First-principles data

We ran HSE06 on r2SCAN geometries on an In atom (bonded to 5 O; 3.92 Å from the defect) at an O vacancy holding one H (charge -1; as H on metal; the missing O was bonded to 1 Ga and 2 Zn; nearest metals Ga at 1.8 Å, Zn at 2.1 Å, Zn at 2.6 Å, In at 2.9 Å and Ga at 3.1 Å) in InGaZnO4 (amorphous, low density, 5.53 g/cm³) (remark: such values missed their lab check, which had only other elements; a learned potential made the glass; the structure isn't a minimum in HSE06; it may ionize in a larger cell; metals trap two of the electrons, and in HSE06 such forms are almost never as stable as charge +1; includes a lasting rearrangement of the glass) and found that its quadrupole coupling C_Q of ¹¹⁵In is 169 MHz.